- MoOSe [P213]: PBEsol (remark: doubtful: the average over energy may be far from the value at the Fermi level itself, and can even change the other way) electronic density of states near the Fermi level (within about 0.4 eV) 0.858 states/eV per atom
- W2GeSi3 [P2/m]: r²SCAN electronic density of states near the Fermi level (within about 0.4 eV) 0.124 states/eV per atom
- B27 FeB, neutral B self-interstitial (B(i)), 32-atom simulation cell: PBE electronic density of states near the Fermi level (within about 0.4 eV) 0.751 states/eV per atom, spin polarization near E_F -54.16 %, net spin magnetization integrated over the cell 15.72 Bohr magnetons, largest on-site spin moment 1.374 Bohr magnetons
- L21 Ni2ZnGe, neutral antisite Ni on the Zn sublattice (NiZn), 32-atom simulation cell: PBEsol electronic density of states near the Fermi level (within about 0.4 eV) 0.530 states/eV per atom
- Fe5ZnO8 [F-43m]: LDA electronic density of states near the Fermi level (within about 0.4 eV) 0.486 states/eV per atom, spin polarization near E_F -38.16 %, largest on-site spin moment 3.890 Bohr magnetons
- SiSn [Pmma], S substituting for Sn, 1 in 16: r²SCAN electronic density of states near the Fermi level (within about 0.4 eV) 0.095 states/eV per atom
- SrCd [Pm-3m], In substituting for Cd, 12.5% In: PBEsol (remark: doubtful: the k-mesh, or the interpolation on it, may be too coarse) electronic density of states near the Fermi level (within about 0.4 eV) 0.725 states/eV per atom
- NbW2MoS8 [P3m1]: vdW-DF-cx electronic density of states near the Fermi level (within about 0.4 eV) 0.201 states/eV per atom